| crystal | system | theory | remark | stable charge across the gap of Ge [e] |
|---|---|---|---|---|
| Si vacancy near the interface of coherently strained Ge on Si(001) | Si side of interface 1, 4.8 Å in, site bound to 4 Si | r2SCAN | one site in one model; shallow levels aren't counted | -2 |
| complex of one oxygen vacancy and 2 hydrogen atoms near the interface of Al2O3 on Ge(001) | d = 0.4 Å from interface 1 (upper Ge(001)/a-Al2O3 interface) into amorphous Al2O3 | r2SCAN | one site in one model; shallow levels aren't counted; the passivant doesn't stay bonded at the defect | 0.00 |